Calculated properties

binary-encounter-Bethe (BEB) theory on G0W0 levels//ωB97X-D3(BJ) gives gaseous SnMe3(NEt2) (name: (diethylamido)trimethyltin) (remark: not checked against measurements) an electron impact energy at maximum σ$_{ion}$ of 70 eV.

binary-encounter-Bethe (BEB) theory on G0W0 levels//ωB97X-D3(BJ) gives gaseous [Al(NMe2)3]2 (name: tris(dimethylamido)aluminium dimer) (remark: not checked against measurements) an electron impact energy at maximum σ$_{ion}$ of 72 eV.

binary-encounter-Bethe (BEB) theory on G0W0 levels//ωB97X-D3(BJ) predicts that gaseous GeCpCl3 (name: trichloro(cyclopentadienyl)germane) (remark: not checked against measurements) has an electron impact energy at maximum σ$_{ion}$ of 70 eV.

binary-encounter-Bethe (BEB) theory on G0W0 levels//ωB97X-D3(BJ) predicts that gaseous SnH2(vinyl) (name: dihydrido(vinyl)tin) (remark: not checked against measurements) has an electron impact energy at maximum σ$_{ion}$ of 60 eV.

binary-encounter-Bethe (BEB) theory on G0W0 levels//ωB97X-D3(BJ) predicts that gaseous Se(SiH3)Cl (name: chloro(silyl)selenium) (remark: not checked against measurements) has an electron impact energy at maximum σ$_{ion}$ of 60 eV.

binary-encounter-Bethe (BEB) theory on G0W0 levels//ωB97X-D3(BJ) predicts that gaseous CHI2 (name: diiodomethyl radical) (remark: not checked against measurements) has an electron impact energy at maximum σ$_{ion}$ of 56 eV.

binary-encounter-Bethe (BEB) theory on G0W0 levels//ωB97X-D3(BJ) predicts that gaseous Si(CF3)3 (name: tris(trifluoromethyl)silicon) (remark: not checked against measurements) has an electron impact energy at maximum σ$_{ion}$ of 113 eV.

binary-encounter-Bethe (BEB) theory on G0W0 levels//ωB97X-D3(BJ) predicts that gaseous GeMe2(CF3) (name: dimethyl(trifluoromethyl)germanium) (remark: not checked against measurements) has an electron impact energy at maximum σ$_{ion}$ of 86 eV.

binary-encounter-Bethe (BEB) theory on G0W0 levels//ωB97X-D3(BJ) gives gaseous Sb(NHMe)3 (name: tris(methylamido)antimony) (remark: not checked against measurements) an electron impact energy at maximum σ$_{ion}$ of 70 eV.

binary-encounter-Bethe (BEB) theory on G0W0 levels//ωB97X-D3(BJ) gives gaseous AlMe2(O2CH) (name: (formato)dimethylaluminium) (remark: not checked against measurements) an electron impact energy at maximum σ$_{ion}$ of 77 eV.

binary-encounter-Bethe (BEB) theory on G0W0 levels//ωB97X-D3(BJ) predicts that gaseous InCl2(NMe3) (name: dichloro(trimethylamine)indium) (remark: not checked against measurements) has an electron impact energy at maximum σ$_{ion}$ of 72 eV.

binary-encounter-Bethe (BEB) theory on G0W0 levels//ωB97X-D3(BJ) gives gaseous In(C5Me5)Me (name: methyl(pentamethylcyclopentadienyl)indium) (remark: not checked against measurements) an electron impact energy at maximum σ$_{ion}$ of 70 eV.

binary-encounter-Bethe (BEB) theory on G0W0 levels//ωB97X-D3(BJ) gives gaseous BCl2(OSiH3) (name: dichloro(siloxy)borane) (remark: not checked against measurements) an electron impact energy at maximum σ$_{ion}$ of 72 eV.

binary-encounter-Bethe (BEB) theory on Hartree-Fock orbitals with an ωB97M-V threshold gives gaseous Mg(iPr)2 (name: diisopropylmagnesium) (remark: not checked against measurements) an electron impact energy at maximum σ$_{ion}$ of 68 eV.

binary-encounter-Bethe (BEB) theory on G0W0 levels//ωB97X-D3(BJ) predicts that gaseous Zn(dmp)2 (name: bis(3-dimethylaminopropyl)zinc) (remark: not checked against measurements) has an electron impact energy at maximum σ$_{ion}$ of 78 eV.

binary-encounter-Bethe (BEB) theory on G0W0 levels//ωB97X-D3(BJ) predicts that gaseous BH3(OMe2) (name: (dimethyl ether)trihydridoboron) (remark: not checked against measurements) has an electron impact energy at maximum σ$_{ion}$ of 75 eV.

binary-encounter-Bethe (BEB) theory on G0W0 levels//ωB97X-D3(BJ) predicts that gaseous Ga(allyl)2 (name: bis(allyl)gallium) (remark: not checked against measurements) has an electron impact energy at maximum σ$_{ion}$ of 70 eV.

binary-encounter-Bethe (BEB) theory on G0W0 levels//ωB97X-D3(BJ) predicts that gaseous SiF(NH2)3 (name: triaminofluorosilane) (remark: not checked against measurements) has an electron impact energy at maximum σ$_{ion}$ of 82 eV.

binary-encounter-Bethe (BEB) theory on G0W0 levels//ωB97X-D3(BJ) predicts that gaseous Ge(iPr)Cl3 (name: trichloro(isopropyl)germane) (remark: not checked against measurements) has an electron impact energy at maximum σ$_{ion}$ of 70 eV.

binary-encounter-Bethe (BEB) theory on G0W0 levels//ωB97X-D3(BJ) predicts that gaseous PCl2(OtBu) (name: (tert-butoxy)dichlorophosphine) (remark: not checked against measurements) has an electron impact energy at maximum σ$_{ion}$ of 73 eV.

binary-encounter-Bethe (BEB) theory on G0W0 levels//ωB97X-D3(BJ) predicts that gaseous tBuNH2 (name: tert-butylamine) (remark: not checked against measurements) has an electron impact energy at maximum σ$_{ion}$ of 74 eV.

binary-encounter-Bethe (BEB) theory on G0W0 levels//ωB97X-D3(BJ) gives gaseous Al(tBu) (name: (tert-butyl)aluminium) (remark: not checked against measurements) an electron impact energy at maximum σ$_{ion}$ of 64 eV.

binary-encounter-Bethe (BEB) theory on G0W0 levels//ωB97X-D3(BJ) gives gaseous BaCl2 (name: barium dichloride) (remark: not checked against measurements; too low, as an outer core shell is left out) an electron impact energy at maximum σ$_{ion}$ of 56 eV.

binary-encounter-Bethe (BEB) theory on G0W0 levels//ωB97X-D3(BJ) predicts that gaseous GeHMeCl (name: chlorohydrido(methyl)germanium) (remark: not checked against measurements) has an electron impact energy at maximum σ$_{ion}$ of 64 eV.